First-principles data

crystal & system & theory & remark & result \\
\hline
clean (0001) facet of Ru & reaction [C4H9S]* + AlH3(NMe3) → H* + [C4H9S]AlH2(NMe3)* (AlH3(NMe3) = trihydrido(trimethylamine)aluminium) at a full inhibitor layer of butanethiol (bound by BuSH → C4H9S* + ½ H2; 5.7 per nm²), less one molecule per cell,, 1.57 nm² cell & optB88-vdW//r2SCAN+rVV10 & not checked against measurements; other bonds change too & E(adsorbed products) − E(separated reactants) -2.21 eV; ΔE$_{rxn}$ (separated reactants → separated products) 0.71 eV \\
Cu$_2$O(100) with 5.6 bridging OH/nm² (model of native copper oxide) & HfCl4 adsorbed on a full inhibitor layer of 3-hexyne (bound by hexyne + H* → C6H11*; 2.8 per nm²), 1.43 nm² cell, gas at 10 Pa & transition-state theory on optB88-vdW//r2SCAN+rVV10 & not checked against measurements; it binds more strongly between the inhibitors; with estimated vibrations & log₁₀ of the equilibrium fractional surface coverage of the undissociated molecule at 250 °C, reactions excluded -3.6 \\
amorphous RuO$_2$ film on Ru(0001) bearing 3.8 OH/nm² (model of the native oxide on Ru) & reaction RuCp2 → C10H9Ru* + H* (by C-H scission; RuCp2 = bis(cyclopentadienyl)ruthenium), 1.57 nm² cell, gas at 10 Pa & transition-state theory on r2SCAN+rVV10 & this method missed its lab check on sticking probabilities; a higher saddle may lie on the way; a lower path may exist; one patch of a glass that a learned potential made; the product can fall back, so it assumes a further step that takes 1 s; with estimated vibrations & log10 of the net rate per site in s⁻¹ at 150 °C, ignoring competing reactions -8.3; log10 of the net rate per site in s⁻¹ at 250 °C, ignoring competing reactions -7.3; log10 of the net rate per site in s⁻¹ at 350 °C, ignoring competing reactions -8.1; log10 of the net rate per site in s⁻¹ at 450 °C, ignoring competing reactions -8.8 \\
hydroxylated (-111) surface of monoclinic HfO$_2$ with terminal and bridging OH coverages of 2.3 and 2.3 nm⁻², respectively & reaction [C4H9S]* + MoO2Cl2 → Cl* + [C4H9S]MoO2Cl* at a full inhibitor layer of butanethiol (bound by BuSH + OH* → C4H9S* + H2O; 3.8 per nm²), less one molecule per cell,, 1.31 nm² cell & optB88-vdW//r2SCAN+rVV10 & not checked against measurements; from a constrained structure, not a true saddle & energy of the transition state with respect to the separated reactants -1.02 eV; surface reaction barrier starting from the adsorbed state 0.84 eV \\
bare NiAl(110) versus methylated amorphous SiO2 (a model of SiOCH), with 2.8 Si-CH3 and 1.4 OH per nm² & initial uptake of bis(ethylcyclopentadienyl)ruthenium with no inhibitor, precursor at 10 Pa & transition-state theory on r2SCAN+rVV10 (no better than guessing on published processes) & this method missed its lab check on sticking probabilities; first steps on ideal surfaces, not a film's selectivity; one patch of a glass that a learned potential made; the limits are for a further step that takes 1 s or no time; the slab may have a lower form; this approach missed its lab check on selectivity; uptake on NiAl(110) may be too high; uptake on SiOCH may be too high & lower limit of the base-10 logarithm of the rate of uptake on NiAl(110) relative to that on SiOCH at 150 °C 17.2; upper-bound log10 uptake-rate ratio NiAl(110)/SiOCH at 150 °C 21.2 \\
bare Cu(111) & reaction Ru(PhEt)(Et-chd) → Ru(PhEt)* + Et-chd* (Ru(PhEt)(Et-chd) = (1-ethyl-1,4-cyclohexadiene)(ethylbenzene)ruthenium) at a full inhibitor layer of acetylacetone (enol) (bound by Hacac → C5H7O2* + ½ H2; 2.7 per nm²), 1.48 nm² cell & r2SCAN+rVV10 & not checked against measurements; a spectator ligand has slipped on or left its metal; an unconfirmed saddle; the inhibitors move aside, over an unknown barrier & energy of the transition state with respect to the separated reactants 1.81 eV; surface reaction barrier starting from the adsorbed state 2.51 eV; shift of the transition-state energy by the inhibitor, inhibited less uninhibited surface, each at its best site 2.09 eV \\
fluorine-functionalized amorphous Al$_2$O$_3$ at a coverage of 7.2 F/nm² & reaction Hf(OtBu)4 → Hf(OtBu)3* + OtBu* (Hf(OtBu)4 = tetrakis(tert-butoxo)hafnium), 2.22 nm² cell, gas at 10 Pa & transition-state theory on r2SCAN+rVV10 & this method missed its lab check on sticking probabilities; a higher saddle may lie on the way; an unconfirmed saddle; includes a rearrangement of the surface; one patch of a glass that a learned potential made; the slab has a lower form; with estimated vibrations & Arrhenius activation energy E$_a$ with the adsorbed state as initial state, T = 250 °C 0.27 eV; log10(ν / s⁻¹) of the reaction out of the adsorbed state at 250 °C 14.7; base-10 logarithm of the unimolecular rate constant from the adsorbed state in s⁻¹ at 250 °C 12.1 \\
hydroxyl-covered wurtzite ZnO(0001) (bridging OH coverage 5.6 nm⁻²) & reaction Hf(NMe2)4 → Hf(NMe2)3* + NMe2* (Hf(NMe2)4 = tetrakis(dimethylamido)hafnium) at a full inhibitor layer of (dimethylamino)trimethylsilane (bound by SiMe3(NMe2) + H* → SiC3H9* + C2H7N; 2.8 per nm²), 1.44 nm² cell, gas at 10 Pa & transition-state theory on rev-vdW-DF2//r2SCAN+rVV10 & not checked against measurements; an unconfirmed saddle; in the adsorbed product the ligand only bridges to the surface; the polar slab has an unscreened field; the product can fall back, so it assumes a further step that takes 1 s; with estimated vibrations & log10 of the net rate per site in s⁻¹ at 150 °C, ignoring competing reactions -36.8; log10 of the net rate per site in s⁻¹ at 250 °C, ignoring competing reactions -33.7; log10 of the net rate per site in s⁻¹ at 350 °C, ignoring competing reactions -31.6 \\
Ge(100)-(2×1):H with one H per dimer atom & reaction B2H6 → B2H5* + H* (with further changes of bonds), 1.28 nm² cell, gas at 10 Pa & transition-state theory on optB88-vdW//r2SCAN+rVV10 & r2SCAN+rVV10 missed its lab check on sticking probabilities; a lower path may exist; with estimated vibrations & base-10 logarithm of the unimolecular rate constant from the adsorbed state in s⁻¹ at 250 °C -13.9 \\
methylated amorphous SiO2 (a model of SiOCH), with 2.8 Si-CH3 and 1.4 OH per nm², carrying the product of O-H* + Ru(EtCp)(NC4H4) → O-Ru(EtCp)* + pyrrole & H2 adsorbed, 1.45 nm² cell & r2SCAN+rVV10 & not checked against measurements; one patch of a glass that a learned potential made; the reference surface relaxed to a lower form; the slab may have a lower form & E$_{ads}$ of the molecule (negative = bound) -0.60 eV \\
Si(100)-(2×1), with one OH and one H on each dimer, and every OH on the same side of the row & reaction Si-H* + MoCl5 → Si-Cl* + MoHCl4, 1.18 nm² cell, gas at 10 Pa & transition-state theory on rev-vdW-DF2//r2SCAN+rVV10 & this method missed its lab check on sticking probabilities; a lower path may exist; a lower, reacted state exists; includes a surface proton's move; with estimated vibrations & base-10 logarithm of the unimolecular rate constant from the adsorbed state in s⁻¹ at 250 °C 2.3 \\
TiN(100) (clean surface) & reaction [C5H7O2]* + Mo(CO)6 → [C5H7O2]Mo(CO)5* + CO at a full inhibitor layer of acetylacetone (enol) (bound by Hacac → C5H7O2* + ½ H2; 3.4 per nm²), 1.78 nm² cell, gas at 10 Pa & transition-state theory on rev-vdW-DF2//r2SCAN+rVV10 & not checked against measurements; from a constrained structure, not a true saddle; its electronic state is in doubt; with estimated vibrations & base-10 logarithm of the unimolecular rate constant from the adsorbed state in s⁻¹ at 250 °C -30.4 \\